Calculated properties

Calculations on Mn substituting for Cu (Mn(Cu)) (next to 4 Co and 8 Cu) in Co3AgCu3 (space group I4mm, #107) (1 in every 15 substituted) with PBEsol yield a density of states within about 0.4 eV of the Fermi energy of 0.793 states/eV per atom, a spin polarization near the Fermi level of -54.30 %, a net spin magnetic moment per cell of 27.38 μ_B and a largest local magnetic moment (spin contribution) of 3.109 μ_B.
Calculations on the (110) surface of MgTiZn2 (space group Fm-3m) (4.5 Å film) with r2SCAN yield a computed VBM–CBM gap of 0.00 eV.
Calculations on Fe2RuCo5Ni2 (space group Cm, #8) with MACE-MPA-0 (machine-learned potential) yield an isotropic aggregate V_S of 2.995 km/s and a Debye temperature (elastic) of 441.7 K.
Calculations on ordered Ta0.5Nb0.5Co (space group P21/m, #11) with PBEsol yield a heat of formation of -0.20 eV per atom.
With r2SCAN, we obtain for Cd substituting for Na in Fr2NaRhF6 (space group Fm-3m) (1 in 4) a net spin magnetic moment per cell of 1 μ_B and a largest local magnetic moment (spin contribution) of 0.244 μ_B.
Calculations on WMoSe3Te (space group P-6m2) with r²SCAN+rVV10 yield a computed widest gap in the density of states around E_F of 0.615 eV and a computed occupied-unoccupied gap of 0.615 eV.
Calculations on Ru substituting for Al (Ru(Al)) in aluminium nitride (1 in every 36 substituted) with HSE06 (remark: doubtful) yield a computed widest gap in the density of states around E_F of 1.416 eV. When undoped AlN (wurtzite, P63mc) is measured, the band gap is 6.2 eV (300 K, direct).
With r2SCAN, we obtain for a neutral W vacancy defect (Vac(W)) in W2Mo5 (space group I4/mmm, #139) (Mo-rich environment, 35 atoms per supercell) a ΔE_f of 3.16 eV.
Calculations on neutral antisite Zn on the Ti sublattice (Zn(Ti)) in Ti2ZnAl3 (space group P63/mmc, #194) (36-atom cell, chemical potentials of the pure elements) with MACE-MPA-0 (machine-learned potential) yield a ΔE_f of 1.39 eV.
Calculations on the (100) surface plane of ordered Ga0.2Al0.8N (space group I-4, #82) (d_slab = 7.0 Å) with PBEsol yield a computed smallest valence-to-conduction band gap at the same k-point of 0.524 eV.
Calculations on a film with its surfaces parallel to the (110) planes of Mn4FePtNi4 (approximately 9 Å thick, indexed in the ordered unit cell, with Cr on the outermost Mn sites) with r2SCAN yield a density of states within about 0.2 eV of the Fermi energy of 0.431 states/eV per atom, a spin polarization near the Fermi level of 3.63 % and a largest local magnetic moment (spin contribution) of 4.007 μ_B.
Calculations on IrNiSe4 (space group C2/m, #12) with vdW-DF-cx yield a density of states within about 0.4 eV of the Fermi energy of 0.478 states/eV per atom.
Calculations on MgPb5SSe5 (space group P2/m) with HSE06 yield a computed widest gap in the density of states around E_F of 0.781 eV and a computed occupied-unoccupied gap of 0.781 eV.
Calculations on RhAl2 (space group Fm-3m, #225) with r2SCAN yield an a-axis length of 5.826 Å, a volumetric mass density of 5.269 g cm⁻³, a mean distance to the closest neighbouring atom of 2.523 Å and a mean bond length at the Rh site for 8-fold coordination of 2.523 Å.
With r2SCAN, we obtain for the (010) surface of SnSi8C (space group Cm) (5.6 Å film) a workfunction of 4.80 eV.
Calculations on Ga substituting for Ge (Ga(Ge)) in CaNiAgGe (space group P4/nmm, #129) (1 in every 8 substituted) with r²SCAN+SOC yield a density of states within about 0.4 eV of the Fermi energy of 0.569 states/eV per atom.
With PBEsol, we obtain for the (100) surface plane of Nb5Au (space group Cmmm, #65) (d_slab = 9.2 Å) a specific surface energy of 2.33 J/m2.
Calculations on PtV2Se6 (space group C2/m, #12) with r²SCAN+D3(BJ) yield an a-axis length of 13.03 Å, a b of 3.494 Å, a unit-cell parameter c of 8.428 Å, a volumetric mass density of 6.879 g cm⁻³, a mean distance to the closest neighbouring atom of 2.470 Å and a ∠(a, c) of the conventional cell of 104.1 degrees.
Calculations on Sn substituting for Bi in Zr6FeBi2 (space group P31m) (1 in 6) with LDA (remark: doubtful: the cells may differ in a second way, such as a distortion that only some of them made, so their differences needn't come from the stated change) yield a density of states within about 0.4 eV of the Fermi energy of 0.998 states/eV per atom.
Calculations on neutral antisite Si on the Ge sublattice (Si(Ge)) in ordered Si0.5Ge0.25Sn0.25 (space group I212121, #24) (32-atom cell, chemical potentials of the pure elements) with SCAN+rVV10 (remark: doubtful: it includes the strain energy of another functional's geometry) yield a ΔE_f of 0.13 eV.
With r2SCAN, we obtain for the (10-10) surface of Sc2BiSe (space group R-3m) (4.6 Å film) a density of states within about 0.2 eV of the Fermi energy of 0.487 states/eV per atom.
Calculations on a neutral Cr vacancy in CrAl (space group P4/nmm) (32-atom cell, Al-rich) with MACE-MPA-0 (machine-learned potential) yield a ΔE_f of 1.65 eV.
Calculations on Fe substituting for Cu (Fe(Cu)) (9-fold site) in Sc3Cu4Sn2 (space group P31m, #157) (1 in every 12 substituted) with N12 (remark: doubtful: it includes the strain energy of another functional's geometry) yield a substitutional energy of 1.09 eV.
With r2SCAN, we obtain for MgCdZn6O8 (space group Pm, #6) a computed widest gap in the density of states around E_F of 1.201 eV and a computed occupied-unoccupied gap of 1.201 eV.